{"formula": "In₆PoO₁₂", "sg": "R-3", "xc": "r²SCAN", "electric field gradient (EFG) V_zz at indium nuclei [×10²¹ V/m²]": -11.8, "EFG asymmetry parameter η at the In site": 0.49, "modulus of the indium nuclear quadrupole coupling e²Qq/h [MHz]": 221, "highest pure quadrupole resonance frequency of indium [MHz]": 36.0, "electric field gradient (EFG) V_zz at polonium nuclei [×10²¹ V/m²]": 4.78, "EFG asymmetry parameter η at the Po site": 0.00}
{"formula": "Ga₃Ru₄W", "sg": "R-3m", "xc": "r²SCAN", "electric field gradient (EFG) V_zz at tungsten nuclei [×10²¹ V/m²]": -0.82, "EFG asymmetry parameter η at the W site": 0.00}
{"formula": "Ga₃Mn₂Sc₄C₃", "sg": "C2/c", "xc": "r²SCAN", "electric field gradient (EFG) V_zz at manganese nuclei [×10²¹ V/m²]": -1.95, "EFG asymmetry parameter η at the Mn site": 0.75, "modulus of the manganese nuclear quadrupole coupling e²Qq/h [MHz]": 15.5, "highest pure quadrupole resonance frequency of manganese [MHz]": 4.29}
{"formula": "ScRuCuZn", "sg": "Pmmm", "xc": "r²SCAN", "electric field gradient (EFG) V_zz at zinc nuclei [×10²¹ V/m²]": -3.60, "EFG asymmetry parameter η at the Zn site": 0.87, "modulus of the zinc nuclear quadrupole coupling e²Qq/h [MHz]": 10.6, "highest pure quadrupole resonance frequency of zinc [MHz]": 2.87}
{"formula": "Sr2Pt4Ga3P", "sg": "P-4m2", "xc": "r²SCAN", "electric field gradient (EFG) V_zz at strontium nuclei [×10²¹ V/m²]": -0.80, "EFG asymmetry parameter η at the Sr site": 0.89, "modulus of the strontium nuclear quadrupole coupling e²Qq/h [MHz]": 5.90, "highest pure quadrupole resonance frequency of strontium [MHz]": 0.918, "electric field gradient (EFG) V_zz at phosphorus nuclei [×10²¹ V/m²]": -3.06, "EFG asymmetry parameter η at the P site": 0.00}
{"formula": "InRhBa₃", "sg": "C2/m", "xc": "r²SCAN", "electric field gradient (EFG) V_zz at rhodium nuclei [×10²¹ V/m²]": 4.48, "EFG asymmetry parameter η at the Rh site": 0.29, "electric field gradient (EFG) V_zz at indium nuclei [×10²¹ V/m²]": -7.98, "EFG asymmetry parameter η at the In site": 0.61, "modulus of the indium nuclear quadrupole coupling e²Qq/h [MHz]": 149, "highest pure quadrupole resonance frequency of indium [MHz]": 24.0}
{"formula": "ordered CdSn₀.₅Si₀.₅As₂", "sg": "I-42m", "xc": "r2SCAN+rVV10", "electric field gradient (EFG) V_zz at arsenic nuclei [×10²¹ V/m²]": -18.8, "EFG asymmetry parameter η at the As site": 0.73, "modulus of the arsenic nuclear quadrupole coupling e²Qq/h [MHz]": 142, "highest pure quadrupole resonance frequency of arsenic [MHz]": 76.8}
{"formula": "MgEuGe", "sg": "Pnma", "xc": "r²SCAN", "electric field gradient (EFG) V_zz at europium nuclei [×10²¹ V/m²]": 6.81, "EFG asymmetry parameter η at the Eu site": 0.25, "modulus of the europium nuclear quadrupole coupling e²Qq/h [MHz]": 149, "highest pure quadrupole resonance frequency of europium [MHz]": 44.0, "electric field gradient (EFG) V_zz at magnesium nuclei [×10²¹ V/m²]": 0.62, "EFG asymmetry parameter η at the Mg site": 0.36}